Q: What does PBE0-D3(BJ) on r²SCAN+rVV10 geometries give for one N2 molecule in amorphous phase of Zr<sub>2</sub>Al<sub>2</sub>O<sub>7</sub> (remark: not checked against measurements; a learned potential made the glass; for the intact gas, which may also react with the glass; in some cells the gas is partly an ion, which semilocal DFT favours, or one of the path's saddles is unconfirmed, so the barrier may be too low, or a lower path may be missing, or the barrier is only a lower bound for its path)?
A: The median percolation barrier for permeation through 5 glass cells, each measured from the free gas is 5.11 eV and the median E<sub>a</sub> for diffusion (highest transition state on the easiest route through the glass vs. the most stable site, n = 5 cells) is 3.75 eV.

Q: What does rev-vdW-DF2 on r²SCAN+rVV10 geometries give for one triplet O2 molecule in BSG dielectric containing four boron atoms per 15 silicon atoms (represented by Si<sub>30</sub>B<sub>8</sub>O<sub>72</sub>) (at one cell's bottleneck, in a ring of 6 Si, 2 B and 8 O atoms, centred 2.05 Å from the nearest atom of the undisturbed glass, closest contact O to O 2.43 Å) (remark: not checked against measurements; the glass is a bond-switching model; the search can miss sites where the gas takes an electron or reacts)?
A: The permeation activation energy E<sub>P</sub> (maximum along the most favorable pathway through the glass, measured from the free gas) is 0.90 eV and the E<sub>a</sub> for diffusion (highest transition state on the easiest route through the glass vs. the most stable site) is 1.17 eV.

Task: estimate the r²SCAN+rVV10 result for one H2 molecule in amorphous phase of LaAlO<sub>3</sub> (at one cell's bottleneck, in a ring of 2 Al, 2 La and 4 O atoms, centred 1.79 Å from the nearest atom of the undisturbed glass, closest contact H to O 1.81 Å) (remark: not checked against measurements; a learned potential made the glass; for the intact gas, which may also react with the glass).
Answer: permeation activation energy E<sub>P</sub> (maximum along the most favorable pathway through the glass, measured from the free gas) 1.18 eV, E<sub>a</sub> for diffusion (highest transition state on the easiest route through the glass vs. the most stable site) 1.24 eV and change in the permeation barrier due to zero-point motion 0.18 eV

Task: estimate the r²SCAN on r²SCAN+rVV10 geometries result for one N2 molecule in amorphous phase of Hf<sub>2</sub>Si<sub>2</sub>O<sub>5</sub>N<sub>2</sub> (at one cell's bottleneck, in a ring of 3 Hf, 1 Si, 3 N and 1 O atoms, centred 2.15 Å from the nearest atom of the undisturbed glass, closest contact N to N 2.34 Å) (remark: not checked against measurements; a learned potential made the glass; for the intact gas, which may also react with the glass; the gas is partly an ion, which semilocal DFT favours).
Answer: permeation activation energy E<sub>P</sub> (maximum along the most favorable pathway through the glass, measured from the free gas) 2.98 eV and E<sub>a</sub> for diffusion (highest transition state on the easiest route through the glass vs. the most stable site) 2.60 eV

Task: estimate the rev-vdW-DF2 on r²SCAN+rVV10 geometries result for one CH4 molecule in amorphous phase of TiSi<sub>2</sub>O<sub>6</sub> (at one cell's bottleneck, in a ring of 1 Ti, 5 Si and 6 O atoms, centred 1.81 Å from the nearest atom of the undisturbed glass, closest contact H to O 2.07 Å) (remark: not checked against measurements; a learned potential made the glass).
Answer: permeation activation energy E<sub>P</sub> (maximum along the most favorable pathway through the glass, measured from the free gas) 1.92 eV and E<sub>a</sub> for diffusion (highest transition state on the easiest route through the glass vs. the most stable site) 2.19 eV

Q: What does PBE0-D3(BJ) on r²SCAN+rVV10 geometries give for one Cl2 molecule in methyl-terminated OSG (SiCOH) with Me/Si = 1.0 (Si<sub>22</sub>C<sub>22</sub>O<sub>33</sub>H<sub>66</sub> cell) (in the limiting constriction of one cell, whose centre lies 1.19 Å from the nearest atom of the undistorted network, shortest contact 2.64 Å for Cl···H) (remark: not checked against measurements; the glass is a bond-switching model; for the intact gas, which may also react with the glass; what the saddle joins is unconfirmed; the barrier is only a lower bound for its path; one of the path's saddles is unconfirmed, so the barrier may be too low; a lower path may be missing)?
A: The permeation activation energy E<sub>P</sub> (maximum along the most favorable pathway through the glass, measured from the free gas) is 0.40 eV and the E<sub>a</sub> for diffusion (highest transition state on the easiest route through the glass vs. the most stable site) is 0.80 eV.

Task: estimate the rev-vdW-DF2 on r²SCAN+rVV10 geometries result for one CO molecule in amorphous phase of As<sub>2</sub>Se<sub>3</sub> (remark: not checked against measurements; a learned potential made the glass; in some cells a lower path may be missing, or one of the path's saddles is unconfirmed, so the barrier may be too low).
Answer: median percolation barrier for permeation through 5 glass cells, each measured from the free gas 0.69 eV and median E<sub>a</sub> for diffusion (highest transition state on the easiest route through the glass vs. the most stable site, n = 5 cells) 0.79 eV

Task: estimate the PBE0-D3(BJ) on r²SCAN+rVV10 geometries result for one HF molecule in amorphous SiOₓ with x = 1.5 (modelled as Si44O66) (at one cell's bottleneck, in a ring of 7 Si and 7 O atoms, centred 2.33 Å from the nearest atom of the undisturbed glass, closest contact H to O 1.53 Å) (remark: not checked against measurements; the glass is a bond-switching model).
Answer: permeation activation energy E<sub>P</sub> (maximum along the most favorable pathway through the glass, measured from the free gas) 0.21 eV and E<sub>a</sub> for diffusion (highest transition state on the easiest route through the glass vs. the most stable site) 0.68 eV

Q: What does r²SCAN+rVV10 give for one Ne atom in amorphous phase of SnO<sub>2</sub> (at one cell's bottleneck, in a ring of 4 Sn and 4 O atoms, centred 0.65 Å from the nearest atom of the undisturbed glass, closest contact Ne to O 2.18 Å) (remark: not checked against measurements; a learned potential made the glass; bonds of the glass change)?
A: The permeation activation energy E<sub>P</sub> (maximum along the most favorable pathway through the glass, measured from the free gas) is 3.15 eV, the E<sub>a</sub> for diffusion (highest transition state on the easiest route through the glass vs. the most stable site) is 2.49 eV and the change in the permeation barrier due to zero-point motion is 0.04 eV.

Q: What does r²SCAN+rVV10 give for one H2O molecule in amorphous phase of Y<sub>2</sub>Si<sub>2</sub>O<sub>7</sub> (in the limiting constriction of one cell, whose centre lies 1.05 Å from the nearest atom of the undistorted network, shortest contact 1.55 Å for H···O) (remark: not checked against measurements; a learned potential made the glass; bonds of the glass change; for the intact gas, which may also react with the glass; what the saddle joins is unconfirmed; the barrier is only a lower bound for its path; a lower path may be missing)?
A: The permeation activation energy E<sub>P</sub> (maximum along the most favorable pathway through the glass, measured from the free gas) is 1.22 eV, the E<sub>a</sub> for diffusion (highest transition state on the easiest route through the glass vs. the most stable site) is 2.33 eV and the change in the permeation barrier due to zero-point motion is 0.12 eV.

Task: estimate the r²SCAN+rVV10 result for one triplet O2 molecule in amorphous Si<sub>40</sub>O<sub>70</sub> (SiOₓ, x = 1.75) (at one cell's bottleneck, in a ring of 7 Si and 7 O atoms, centred 1.99 Å from the nearest atom of the undisturbed glass, closest contact O to O 2.49 Å) (remark: not checked against measurements; the glass is a bond-switching model; the search can miss sites where the gas takes an electron or reacts).
Answer: permeation activation energy E<sub>P</sub> (maximum along the most favorable pathway through the glass, measured from the free gas) 0.69 eV, E<sub>a</sub> for diffusion (highest transition state on the easiest route through the glass vs. the most stable site) 1.00 eV and change in the permeation barrier due to zero-point motion 0.05 eV

Task: estimate the rev-vdW-DF2 on r²SCAN+rVV10 geometries result for one N2 molecule in amorphous phase of La<sub>2</sub>Si<sub>2</sub>O<sub>7</sub> (at one cell's bottleneck, in a ring of 2 La, 3 Si and 5 O atoms, centred 0.7 Å from the nearest atom of the undisturbed glass, closest contact N to O 2.47 Å) (remark: not checked against measurements; a learned potential made the glass; bonds of the glass change).
Answer: permeation activation energy E<sub>P</sub> (maximum along the most favorable pathway through the glass, measured from the free gas) 2.49 eV